Simulation summary

Crystal	Space group	System	Functional	Electronic density of states near the Fermi level (within about 0.4 eV) [states/eV per atom]
trigonal NbMo3S4Se4	P3m1, #156	+4.5% equibiaxial strain in (0001)	r²SCAN+rVV10	0.233